First-principles data

monoclinic Sr2Zn4AlInSi2 [#5]; OFR2; electronic DOS in a window of about ±0.4 eV centered on the Fermi energy 0.232 states/eV per atom; enthalpy of mixing ΔH_mix from the Imm2 end members SrZn2AlSi and SrZn2InSi 0.411 meV atom⁻¹
alpha-Ti [P63/mmc]; rMS-RPBEl; electronic DOS in a window of about ±0.4 eV centered on the Fermi energy 1.219 states/eV per atom
Ru2Pd4NiPtGe4 [I-42m]; DFT (r2SCAN); electronic DOS in a window of about ±0.4 eV centered on the Fermi energy 0.689 states/eV per atom; Γ-point frequency of the computational cell's topmost phonon branch 299.8 1/cm
trigonal Hf2Ti2SSe7 [#156], -1% (0001) biaxial strain; vdW-DF2; electronic DOS in a window of about ±0.4 eV centered on the Fermi energy 0.284 states/eV per atom; half-trace of the in-plane stress tensor (compression negative) -1.196 GPa
orthorhombic Fe2Zn2OTe3 [#21]; DFT (PBEsol); electronic DOS in a window of about ±0.4 eV centered on the Fermi energy 0.739 states/eV per atom; G_VRH 15.41 GPa; VRH Young's modulus 42.44 GPa; maximum site-projected spin moment 2.524 μB; Poisson's ratio (Voigt–Reuss–Hill average) 0.377; longitudinal wave velocity of the polycrystalline aggregate 3.517 km s⁻¹
PtPdTe3S [Cm]; HSE06+D3(BJ); electronic DOS in a window of about ±0.4 eV centered on the Fermi energy 0.351 states/eV per atom
orthorhombic Sc2Co2MnFeGe4 [#21]; hybrid DFT (HSE06) (remark: not the ground state); electronic DOS in a window of about ±0.4 eV centered on the Fermi energy 0.282 states/eV per atom; electron spin polarization in an energy window around E_F -30.89 %; maximum site-projected spin moment 3.935 μB
Al2GaB6 [R-3m]; DFT (PBEsol); electronic DOS in a window of about ±0.4 eV centered on the Fermi energy 0.130 states/eV per atom; G_VRH 101.4 GPa; VRH Young's modulus 256.1 GPa; Γ-point frequency of the computational cell's topmost phonon branch 953.5 1/cm; enthalpy of mixing ΔH_mix from the P6/mmm end members AlB2 and GaB2 12.67 meV atom⁻¹; Poisson's ratio (Voigt–Reuss–Hill average) 0.264
tetragonal La3ZnN [#123]; PBEsol+SOC; electronic DOS in a window of about ±0.4 eV centered on the Fermi energy 0.815 states/eV per atom
monoclinic LaHgHfBi3 [#11]; optB88-vdW; electronic DOS in a window of about ±0.4 eV centered on the Fermi energy 0.405 states/eV per atom
rhombohedral Li2RuGa3 [#166]; r²SCAN+SOC; electronic DOS in a window of about ±0.4 eV centered on the Fermi energy 0.303 states/eV per atom
hexagonal TiCu2 [#191]; SCAN; electronic DOS in a window of about ±0.4 eV centered on the Fermi energy 0.654 states/eV per atom
rhombohedral Mg3Pb4S7 [#166], +2.25% [0001] uniaxial strain; DFT (PBEsol); electronic DOS in a window of about ±0.4 eV centered on the Fermi energy 0.058 states/eV per atom; energy difference ΔE with respect to the unstrained lattice 2.788 meV atom⁻¹; uniaxial tensile stress (negative in compression) 1.825 GPa
orthorhombic V2MoAl [#71]; BEEF-vdW; electronic DOS in a window of about ±0.4 eV centered on the Fermi energy 1.137 states/eV per atom
orthorhombic CrMo2Fe6Si3 [#71]; DFT (LDA); electronic DOS in a window of about ±0.4 eV centered on the Fermi energy 1.024 states/eV per atom; electron spin polarization in an energy window around E_F 57.13 %; maximum site-projected spin moment 1.432 μB
cubic Sc3ZnO [#221]; MS2; electronic DOS in a window of about ±0.4 eV centered on the Fermi energy 0.447 states/eV per atom
orthorhombic SrCuO2 [#65]; r²SCAN+D3(BJ)-ATM; electronic DOS in a window of about ±0.4 eV centered on the Fermi energy 0.182 states/eV per atom
tetragonal Ti8Mo2CoNi [#139]; r²SCAN+rVV10; electronic DOS in a window of about ±0.4 eV centered on the Fermi energy 1.339 states/eV per atom
LaPt2Au [C2/m]; DFT (PBEsol); electronic DOS in a window of about ±0.4 eV centered on the Fermi energy 0.359 states/eV per atom
cubic europium polonide (EuPo) [#225]; DFT (PBEsol); electronic DOS in a window of about ±0.4 eV centered on the Fermi energy 2.896 states/eV per atom; electron spin polarization in an energy window around E_F 97.78 %; maximum site-projected spin moment 6.895 μB
rhombohedral Li2Zn3Al [#166]; vdW-DF2; electronic DOS in a window of about ±0.4 eV centered on the Fermi energy 0.309 states/eV per atom
TaCu3 [P4/mmm]; PBEsol+SOC; electronic DOS in a window of about ±0.4 eV centered on the Fermi energy 1.294 states/eV per atom
WPtMo2S8 [P-6m2]; DFT (LDA); electronic DOS in a window of about ±0.4 eV centered on the Fermi energy 0.258 states/eV per atom
ScAlB4 [P6/mmm], 2 + 2 superlattice; DFT (PBEsol); electronic DOS in a window of about ±0.4 eV centered on the Fermi energy 0.190 states/eV per atom
trigonal HfPt4Se9Te [#156], +2.4% (0001) biaxial strain; DFT (LDA); electronic DOS in a window of about ±0.4 eV centered on the Fermi energy 0.301 states/eV per atom
monoclinic CaYPt2 [#5]; r²SCAN+SOC; electronic DOS in a window of about ±0.4 eV centered on the Fermi energy 0.447 states/eV per atom
Sr2CaAu3Si6 [C2/m]; hybrid DFT (HSE06); electronic DOS in a window of about ±0.4 eV centered on the Fermi energy 0.207 states/eV per atom
tetragonal TaV [#129], superlattice with 4/4 periodicity; vdW-DF3-opt2; electronic DOS in a window of about ±0.4 eV centered on the Fermi energy 1.410 states/eV per atom
LaPtAs [Cmcm]; hybrid DFT (HSE06); electronic DOS in a window of about ±0.4 eV centered on the Fermi energy 0.258 states/eV per atom
Ru2NiAl2 [I4mm]; DFT (r2SCAN); electronic DOS in a window of about ±0.4 eV centered on the Fermi energy 1.011 states/eV per atom
orthorhombic TiRuRhAl [#44]; DFT (LDA); electronic DOS in a window of about ±0.4 eV centered on the Fermi energy 0.165 states/eV per atom
hexagonal hafnium monosulfide (HfS) [#194]; hybrid DFT (HSE06); electronic DOS in a window of about ±0.4 eV centered on the Fermi energy 0.258 states/eV per atom